r²SCAN gives Ni7Al [Fm-3m] a bulk modulus K of 195 GPa.